First-principles data

InGaZnO4 (R3m) with Ce on 11.1% of the In sites (1.4×10²¹ cm⁻³), crystal with Ga and Zn in separate layers, periodic array of neutral dopants, at the undoped r2SCAN lattice, no spin-orbit coupling by r2SCAN (remark: not checked against measurements; dopant states pin the Fermi level, so the carrier count is an estimate) → cerium character of the conduction band edge 0.4 %, CBM spin splitting (minority − majority) 0.002 eV